DFT results

With revTPSS, we obtain for NaAg2 (space group Fd-3m) a formation energy of 0.02 eV/atom. With r2SCAN, we obtain for AsCoV (space group F-43m, #216) a net spin moment of 0.33 Bohr magnetons per atom. With HSE06 with spin-orbit coupling, we obtain for Al6P6PbS24Te2 (space group P1, #1) a difference between the minimum direct gap and the fundamental gap (HSE06+SOC) of 0.23 eV. Calculations on Ni4O6Zn (space group Cmcm, #63) with r2SCAN yield a formation energy of -1.16 eV/atom. With r²SCAN's bands fitted to HSE06's (with spin-orbit coupling), we obtain for Ag2CuTaTe4 (space group P-42m) (temperature: 600, bands: hse06, carriers: electrons, doping: 19) a band-gap energy of the bands employed, from HSE06 with spin-orbit coupling (SOC) of 1.70 eV. Calculations on Mo2O7Y2 (space group I41/a, #88) with r²SCAN+U yield a bulk elastic modulus of 195 GPa. With HSE06, we obtain for MgN2Zn2 (space group Ibca, #73) a calculated energy gap of 1.49 eV. With r²SCAN+rVV10, we obtain for Mg2Ga2WO4(OH)2Se2 (space group P3m1) a formation energy of -1.82 eV/atom.